wurtzite GaN doped with 8.33% Y on the cation sites, 0 GPa, one Ga₄₄Y₄N₄₈ quasirandom supercell, lowest of the unconstrained ferroelectric switching paths found, 48 formula units | DFT (PBEsol) (remark: not checked against measurements) | polarisation switching barrier: 95.6 meV per formula unit
a-Si₃N₄ with 4.3 NH₂/nm² and 4.3 NH/nm², reaction N-H* + SiH3Cl → N-SiH3* + HCl, surface cell area 1.16 nm², p = 10 Pa | transition-state theory on r2SCAN+rVV10 (remark: this method missed its lab check on sticking probabilities; its edge-sharing tetrahedra may be unusually reactive; one patch of a glass that a learned potential made; the adsorbed by-product has given its proton to another atom; the slab has a lower form) | log10 of net reaction events per site per second at 150 °C, disregarding competing reactions: 1.0 | log10 of net reaction events per site per second at 250 °C, disregarding competing reactions: 0.9 | log10 of net reaction events per site per second at 350 °C, disregarding competing reactions: 0.8 | log10 of net reaction events per site per second at 450 °C, disregarding competing reactions: 0.7
CuInP₂S₆-structured CuInP₂S₆ in the monolayer limit, -2% in-plane biaxial strain, relaxation started from the polar phase, upward polarization | r2SCAN+rVV10 (remark: not checked against measurements) | a-axis lattice constant: 5.965 Å | height difference h between the uppermost and lowermost atomic planes: 3.39 Å | 2D electric polarization along the upward surface normal: 4.240 pC/m | electrostatic potential step ΔV (upper minus lower vacuum): 0.479 V | mean in-plane 2D stress (positive if tensile): -2.27 N/m
AlCu (C2/m), off-center substitutional N at the Cu site, Cu(4i) site with d_NN = 2.38 Å (to Al), cell angle β = 125° | PBEsol + defect scattering theory (remark: not checked against measurements) | orientationally averaged specific residual resistivity (dilute limit): 23.6 μΩ cm per at.%